DFT results

| compound | space group | system | functional | remark | result |
|---|---|---|---|---|---|
| ordered Ba2.5Sr0.5Mg2 | P4/mmm, No. 123 | substitutional tin impurity at the magnesium site (Sn_Mg) (site 1 of 2), 1/16 substitution | HSEsol | - | density of states within about 0.4 eV of the Fermi level 0.842 states/eV per atom |
| TiRh2 | Pnma | (010) surface, 8.2 Å film | PET-MAD-S 1.6 (machine-learned potential) | - | surface energy 2.38 J/m² |
| Mg2Rh6C(111) slab | Fm-3m, No. 225 | slab thickness = 18.1 Å | vdW-DF2 | - | calculated band gap 0.00 eV |
| BaZnCl4 | Pbcn | (001) surface, 10.2 Å film | HSE12 | - | calculated smallest direct gap 6.632 eV |
| wolframite-type indium orthoniobate | - | substitutional silicon impurity at the indium site (Si_In), 1/4 substitution | r2SCAN | - | lattice constant a 4.722 Å; lattice constant b 5.663 Å; lattice constant c 5.117 Å; mean distance from the doped site to its 6 nearest neighbours 1.858 Å; change in volume per atom -5.715 % |
| Y2CI2 | - | 2D sheet | r2SCAN | - | ionization potential 5.37 eV |
| SnGe3O8 | C2/m | V substituting for Ge (site 2 of 2), 1 in 9 | r2SCAN+rVV10 | doubtful: it includes the strain energy of another functional's geometry | substitution energy -2.30 eV |
| Rh5Ge2Si | Pbam, No. 55 | substitutional indium impurity at the silicon site (In_Si), 1/4 substitution | r2SCAN | - | density of states within about 0.4 eV of the Fermi level 0.512 states/eV per atom |